Simulation summary

compound	space group	functional	alloy formation enthalpy from the F-43m parent compounds InP and InAs [meV per atom]
In4As3P	P-43m	DFT-PBE	5.054